Within PET-OMAD-S (machine-learned potential), CuPt7 (space group #225) is found to have a formation energy per atom of -0.1 eV per atom.
Zn3STe2 (space group #156) was studied in GGA-PBE, where its wavenumber of the lowest-lying optical phonon at the Brillouin zone centre (negative if imaginary) equals 38.57 1/cm.
Within r2SCAN+rVV10, ReAsF (space group #187) is found to have a density of states within about 0.2 eV of the Fermi energy of 0.700 states/eV per atom.
Within revPBE, MgCdSiGeO6 (space group R3) (remark: doubtful: it includes the strain energy of another functional's geometry) is found to have a formation energy per atom of -1.7 eV per atom.
CrWN (space group #129) (on the lattice of NbCrN) was studied in rSCAN, where its density of states within about 0.2 eV of the Fermi energy equals 0.459 states/eV per atom.
TaNbP2 (space group Imm2) (Imm2 order with 17% unlike pairs) was studied in optB88-vdW (remark: doubtful: it includes the strain energy of another functional's geometry), where its energy difference ΔE with respect to the Imm2 arrangement having 33% dissimilar-atom pairs equals 0.331 meV per atom.
AsGaSe2Te (space group #160) (on the lattice of SbGaSe2Te) was studied in optB88-vdW, where its calculated E_g equals 0.2 eV.
Within GGA-PBE, Cd2PbSSe2 (space group #164) (+1.2% biaxial strain in the (0001) plane) is found to have a mean atomic volume of 25 Å3/atom.